Simulation summary

4H-SiC (#186), (Cᵢ–Ga_Si) defect complex, 4H polytype, charge 0, spin 1/2, on the quasi-cubic site of Si, about Cs symmetry, nucleus: Si with 4 C at 1.79 to 1.86 Å, 1.79 Å from the atom with the most spin, mean of 2 alike
functional: hybrid DFT (HSE06)
remark: the isotropic part lacks core polarization
A_iso(²⁹Si): -84.9 MHz
axial component b of the ²⁹Si hyperfine tensor (A∥ = a + 2b): -11.4 MHz